First-principles data

PBEsol predicts that Cd incorporated on the Si sublattice in cubic strontium metasilicate (SrSiO3) [No. 221] (on 1 of 8 sublattice sites) (remark: doubtful: the moment doesn't fit the electron count, so bands are partly filled on this k-mesh) has a total spin moment per cell of 1.482 μ_B and a largest on-site spin moment of 0.224 μ_B.
HSE06 predicts that Cu4Zn2TiGeS8 [Pm] has a ρ of 4.148 g/cm³, an avg. NN distance rNN of 2.278 Å, a cell length a of 6.221 Å, a lattice parameter b of 7.509 Å, a c of 6.529 Å and a conventional unit-cell parameter β of 90.18 deg.
rev-vdW-DF2 gives a neutral Sc-on-La antisite in LaScAl2 [Fm-3m] (64-atom cell, from the pure elements) (remark: doubtful: it includes the strain energy of another functional's geometry) an energy of formation of -0.19 eV.
HSE06 gives the (110) surface of OsRuP4 [P2/m] (12.6 Å film) a calculated electronic band gap of 0.00 eV.